Simulation summary

* Cu4ScInAl2Se8 (space group Amm2): HSE06 hybrid DFT (remark: doubtful: it includes the strain energy of another functional's geometry) E_mix (ref. Cu2ScAlSe4 and Cu2InAlSe4, both I-42m) 0.397 meV atom⁻¹